{"compound": "TiRuNiAl", "space_group": "F-43m", "system": "neutral Al-on-Ti antisite, 32-atom cell, from the pure elements", "method": "PET-OMat-S (machine-learned potential)", "E_form [eV]": 0.00}
{"compound": "Au14AgAl", "space_group": "P4/mmm", "system": "neutral Au vacancy (site 4 of 5), 32-atom cell, from the pure elements", "method": "hybrid DFT (HSE06)", "remark": "doubtful: it includes the strain energy of another functional's geometry", "E_form [eV]": 0.59}
{"compound": "Al6AsNP4", "space_group": "Pm", "system": "neutral antisite N on the P sublattice (site 1 of 4), 24-atom cell, from the pure elements", "method": "DFT-PBEsol", "E_form [eV]": 0.12}
{"compound": "BiInMg", "space_group": "F-43m", "system": "neutral Mg self-interstitial, 24-atom cell, from the pure elements", "method": "SCAN", "remark": "doubtful: it includes the strain energy of another functional's geometry", "E_form [eV]": 0.06}
{"compound": "MgBeCd2Te4", "space_group": "Cm", "system": "neutral Te vacancy (site 1 of 4), 48-atom cell, from the pure elements", "method": "DFT (r2SCAN)", "E_form [eV]": 3.26}
{"compound": "Sn4GeS4Se", "space_group": "Cm", "system": "neutral Sn vacancy (site 1 of 4), 30-atom cell, from the pure elements", "method": "DFT-PBEsol", "E_form [eV]": 0.67}
{"compound": "AlAu3Ca2Ga4", "space_group": "P-4m2", "system": "neutral Ga vacancy (site 1 of 3), 30-atom cell, from the pure elements", "method": "DFT (r2SCAN)", "E_form [eV]": 1.05}
{"compound": "Co7Ir5", "space_group": "Pmm2", "system": "neutral Ir vacancy (site 1 of 5), 48-atom cell, Ir-rich", "method": "r2SCAN+rVV10", "remark": "doubtful: it includes the strain energy of another functional's geometry", "E_form [eV]": 2.36}
{"compound": "Al3NbRu6Ti2", "space_group": "C2/m", "system": "neutral antisite Al on the Ti sublattice, 24-atom cell, from the pure elements", "method": "r2SCAN+rVV10", "remark": "doubtful: it includes the strain energy of another functional's geometry", "E_form [eV]": 0.57}
{"compound": "KLiMgO2", "space_group": "C2/m", "system": "neutral Mg vacancy, 30-atom cell, from the pure elements", "method": "SCAN", "remark": "doubtful: it includes the strain energy of another functional's geometry", "E_form [eV]": 7.45}
{"compound": "Sn4Ge3", "space_group": "P1", "system": "neutral Ge vacancy (site 5 of 6), 28-atom cell, Ge-rich", "method": "MACE-MPA-0 (machine-learned potential)", "E_form [eV]": 0.60}
{"compound": "Pb6S5Te", "space_group": "C2/m", "system": "neutral Pb vacancy (site 1 of 2), 36-atom cell, from the pure elements", "method": "PET-MAD-S 1.6 (machine-learned potential)", "E_form [eV]": 1.55}
{"compound": "Au4AlP10", "space_group": "R3m", "system": "neutral Al-on-Au antisite (4-fold site), 30-atom cell, from the pure elements", "method": "rMS-RPBEl", "remark": "doubtful: it includes the strain energy of another functional's geometry", "E_form [eV]": 0.14}
{"compound": "I4Li2Mg", "space_group": "Cmmm", "system": "neutral antisite I on the Mg sublattice, 42-atom cell, from the pure elements", "method": "DFT (r2SCAN)", "E_form [eV]": 5.44}
{"compound": "IrMg6Pd2", "space_group": "P-3m1", "system": "neutral Mg vacancy (next to 1 Ir, 3 Mg and 3 Pd), 36-atom cell, from the pure elements", "method": "MS0", "remark": "doubtful: it includes the strain energy of another functional's geometry", "E_form [eV]": 0.59}
{"compound": "BiSn5Y8", "space_group": "I-4", "system": "neutral H interstitial, 28-atom cell, from the pure elements", "method": "BLYP", "remark": "doubtful: it includes the strain energy of another functional's geometry", "E_form [eV]": -0.17}
{"compound": "Mo2NbSi8W", "space_group": "I4/mmm", "system": "neutral antisite Nb on the Mo sublattice, 24-atom cell, from the pure elements", "method": "r2SCAN-L", "E_form [eV]": 0.12}
{"compound": "Cd4Hg3Te7", "space_group": "P1", "system": "neutral antisite Cd on the Hg sublattice (site 3 of 3), 28-atom cell, from the pure elements", "method": "WC", "E_form [eV]": -0.22}
{"compound": "Au14CuGe", "space_group": "Amm2", "system": "neutral Au vacancy (site 4 of 7), 32-atom cell, from the pure elements", "method": "MS-B86bl", "remark": "doubtful: it includes the strain energy of another functional's geometry", "E_form [eV]": 0.46}
{"compound": "Ge3Si2", "space_group": "C2/c", "system": "neutral Ge-on-Si antisite (next to 4 Ge), 50-atom cell, Ge-rich", "method": "DFT (r2SCAN)", "E_form [eV]": 0.01}
{"compound": "GeSi7C7Sn", "space_group": "Cm", "system": "neutral Ge-on-Si antisite (site 5 of 7), 48-atom cell, from the pure elements", "method": "SG4", "remark": "doubtful: it includes the strain energy of another functional's geometry", "E_form [eV]": 1.04}
{"compound": "Al2GaY8", "space_group": "P-1", "system": "neutral Al vacancy, 33-atom cell, from the pure elements", "method": "rev-vdW-DF2", "remark": "doubtful: it includes the strain energy of another functional's geometry", "E_form [eV]": 2.01}
{"compound": "MgYAg6", "space_group": "C2/m", "system": "neutral Y vacancy, 32-atom cell, from the pure elements", "method": "PET-MAD-S 1.6 (machine-learned potential)", "E_form [eV]": 2.21}
{"compound": "Hf3Rh2In3", "space_group": "P31m", "system": "neutral Hf-on-Rh antisite, 48-atom cell, from the pure elements", "method": "r2SCAN+SOC", "remark": "doubtful: it includes the strain energy of another functional's geometry", "E_form [eV]": 3.76}
{"compound": "Al7As5InP3", "space_group": "Cm", "system": "neutral P vacancy (next to 2 Al and 2 In), 48-atom cell, from the pure elements", "method": "hybrid DFT (HSE06)", "remark": "doubtful: it includes the strain energy of another functional's geometry", "E_form [eV]": 3.59}
{"compound": "Ag2BiK4Sb", "space_group": "Amm2", "system": "neutral K vacancy (site 2 of 2), 32-atom cell, from the pure elements", "method": "DFT-PBEsol", "E_form [eV]": 1.66}
{"compound": "AlBaSi2Zn", "space_group": "I-4m2", "system": "neutral Si vacancy, 25-atom cell, from the pure elements", "method": "MACE-MPA-0 (machine-learned potential)", "remark": "doubtful: it relaxed to a cell whose proportions differ from the given one's by over 8%", "E_form [eV]": 0.79}
{"compound": "AlGa4In3Sb8", "space_group": "Cm", "system": "neutral antisite Al on the In sublattice (site 2 of 3), 48-atom cell, from the pure elements", "method": "DFT (r2SCAN)", "E_form [eV]": -0.16}
{"compound": "Pd9Sb2Zr", "space_group": "P4/mmm", "system": "neutral O interstitial, 24-atom cell, from the pure elements", "method": "DFT-PBEsol", "E_form [eV]": -0.73}
{"compound": "Br5IZr2", "space_group": "Amm2", "system": "neutral Br vacancy (site 2 of 3), 32-atom cell, from the pure elements", "method": "PET-OMat-S+D3(BJ) (machine-learned potential)", "E_form [eV]": 3.76}
{"compound": "LaNi2Al3", "space_group": "P6/mmm", "system": "neutral Al-on-Ni antisite, 54-atom cell, from the pure elements", "method": "hybrid DFT (HSE06)", "remark": "doubtful: it includes the strain energy of another functional's geometry", "E_form [eV]": 0.23}
{"compound": "AgO8Pd6Y", "space_group": "Pm-3", "system": "neutral Pd vacancy, 32-atom cell, from the pure elements", "method": "DFT-PBEsol", "E_form [eV]": 1.22}